ordered Ga₀.₈Al₀.₂As₀.₈Sb₀.₂ (space group Imm2, orthorhombic) by PET-MAD-S 1.6 (machine-learned potential) => volume 24.0 Å³ per atom
ordered In₀.₈Ga₀.₂P₀.₆Sb₀.₄ (space group R3m, rhombohedral), under biaxial strain of -4.5% in the (112̄0) plane by GGA-PBEsol => volume 26.4 Å³ per atom